First-principles data

tetragonal InGaN₂ (space group P4̄m2) / PBEsol on HSE06 bands + spin-orbit coupling / hole mobility at 300 K (in the basal plane) 127.0 cm²/(V s) / hole mobility at 300 K (along c) 105.4 cm²/(V s) / hole mobility at 300 K (in the strained plane, on average) 116.2 cm²/(V s) / hole mobility at 300 K (normal to the strained plane) 127.0 cm²/(V s)
trigonal carborundum (SiC) (space group P3m1) / PBEsol on HSE06 bands + spin-orbit coupling / hole mobility at 300 K (in the basal plane) 173.6 cm²/(V s) / hole mobility at 300 K (along c) 2.473 cm²/(V s) / hole mobility at 300 K (in the strained plane, on average) 173.6 cm²/(V s) / hole mobility at 300 K (normal to the strained plane) 2.473 cm²/(V s) [experimental value: SiC (4H): hole mobility = 120 cm²/(V s) (298 K, low field, doping below 1e15 cm-3); SiC (4H, P63mc): hole mobility = 120 cm²/(V s) (in the basal plane, 298 K), hole mobility = 120 cm²/(V s) (along c, 298 K)]
BaAlGeH (space group P3m1) / PBEsol on HSE06 bands + spin-orbit coupling / hole mobility at 300 K (in the basal plane) 200.2 cm²/(V s) / hole mobility at 300 K (along c) 82.99 cm²/(V s) / hole mobility at 300 K (along the stress) 82.99 cm²/(V s) / hole mobility at 300 K (across the stress, on average) 200.2 cm²/(V s)
trigonal ScInN₂ (space group P3m1) / PBEsol on HSE06 bands + spin-orbit coupling / hole mobility at 300 K (in the basal plane) 24.66 cm²/(V s) / hole mobility at 300 K (along c) 0.225 cm²/(V s) / hole mobility at 300 K (in the strained plane, on average) 24.66 cm²/(V s) / hole mobility at 300 K (normal to the strained plane) 0.225 cm²/(V s)